Simulation summary

r²SCAN run on hcp Ru, vanadium–vacancy pair moving on the Ru sublattice, path: the lowest for long-range travel finished: migration barrier = 2.02 eV
RPBE on r2SCAN geometries run on ZrB2 (P6/mmm), Zr migration by the vacancy mechanism, self-diffusion (remark: not checked against measurements; activation energies built on it missed their lab check) finished: migration barrier (within the (001) plane) = 5.93 eV, upper bound on the migration barrier (in all three dimensions) = 7.93 eV
GGA-PBEsol run on ZrSi2 (Cmcm), Zr vacancy (remark: the same calculation in r2SCAN missed its lab check on diffusion in compounds; a lower path may exist) finished: migration barrier (along a) = 5.13 eV, activation energy of diffusion, formation plus migration (along a, stoichiometric crystal at 300 °C) = 6.39 eV, migration barrier (along c) = 5.31 eV, activation energy of diffusion, formation plus migration (along c, stoichiometric crystal at 300 °C) = 6.57 eV
RPBE run on Au (Fm-3m), vanadium–vacancy pair moving on the Au sublattice, path: the lowest for long-range travel finished: migration barrier = 1.02 eV